GGA-PBEsol run on Ru2Si [#194] finished: calculated E_gap = 0.00 eV